crystal; system; functional; remark; binding energy of H relative to interstitial H at 5.8 Å into the amorphous Al2O3, positive for bound, E_F at the a-In3GaZn2O8 midgap [eV]
an O vacancy with added H near the interface of amorphous Al2O3 on amorphous In3GaZn2O8; 1.3 Å into the amorphous Al2O3 from interface 1; DFT-HSE06; "one site in one model; the defect moves or rebonds away from this site; a lower state of another sort isn't counted; a lower structure may be missing; the passivant doesn't stay bonded at the defect; binding against interstitial H probably comes from the glass's unlike sites, not an attraction; includes a wider rearrangement of the stack; not checked against measurements"; 0.67